compound, space group, case, theory, result
Al2 O6 Sc1 Y1, No. 146, -, DFT (LDA), average volume per atom 10 Å³/atom
Cu3 In1 O2(0001) surface, No. 166, 6.5 Å film, PBE+D3(BJ), VBM depth below vacuum 4.7 eV
Cd2 Hg1 S2 Se1(010) surface, No. 8, 4.1 Å film, HSE06@PBE, VBM depth below vacuum 6.3 eV
MoSi2-type Ti2Zn, I4/mmm, "(001) surface, 5.4 Å film", DFT-r2SCAN, work function φ 4.0 eV